amorphous InGaO_x (In/Ga = 3/1), nearest metal to an H on metal at an O vacancy holding one H (charge -1; with two electrons trapped on metals); r2SCAN ΔSCF (remark: not checked against measurements; a learned potential made the glass; most sites may ionize in a larger cell; some sites aren't minima in HSE06; most sites are probably less stable than at charge +1); intersite spread in the chemical shift of the In 3d photoelectron binding energy (1σ, restricted to the 7 sites where that atom is In): 0.36 eV
amorphous GaZnO_x (Ga/Zn = 5/1), O atom (bonded to 3 Ga; 3.44 Å from the defect) at an O vacancy (charge +2; the missing O was bonded to 3 Ga and 1 Zn; nearest metals Ga at 1.9 Å, Ga at 2.3 Å, Zn at 2.5 Å, Ga at 2.8 Å and Ga at 3.0 Å); LAK on r2SCAN geometries (remark: such values missed their lab check; a learned potential made the glass; includes a lasting rearrangement of the glass); C_Q (e²qQ/h) of ¹⁷O: 6.04 MHz
aqueous cleavage of the Si-O bond of Si(OH)3-OC(O)CH3 (a cluster model of deposited SiO2) by F⁻, 3 further explicit waters, etchant at 1 mol/L, associative path; ωB97M-V/SMD//B3LYP-D4 (remark: this method missed its lab check); Gibbs free energy barrier at 25 °C (largest rise from the reactants or any preceding minimum): 26.3 kJ/mol; per-bond log10 TST rate (rate in s⁻¹) for 1 M etchant at T = 25 °C: 8.2; log k2 (Eyring, per bond, k2 in M⁻¹ s⁻¹, 25 °C, infinite dilution): 8.2
β-Si3N4(0001) surface with 6.0 NH2/nm² and 6.0 NH/nm², reaction N-H* + Ta(OEt)5 → N-Ta(OEt)4* + EtOH (first ligand exchange), 1.50 nm² cell; r2SCAN+rVV10 (remark: charges from the smooth valence density); Bader atomic charge on the reacting N centre at the saddle point: -1.79 e; Bader atomic charge on the reacting H centre at the saddle point: 0.58 e; Bader atomic charge on the reacting Ta centre at the saddle point: 2.92 e; Bader atomic charge on the reacting O centre at the saddle point: -1.23 e